First-principles data

Crystal, Symmetry, Case, Method, Theoretical lowest direct bandgap [eV]
InGa₂Al₂As₅, I-4m2, "+3% biaxial strain in (001), no Poisson relaxation", PBEsol, 0.234